Computed values

r2SCAN+U, with Pr³⁺ and U = 5 eV gives PrFe2B2 in I4/mmm, tetragonal (U: 5, valence: 3) a band gap with the 4f electrons by r2SCAN+U of 0.00 eV.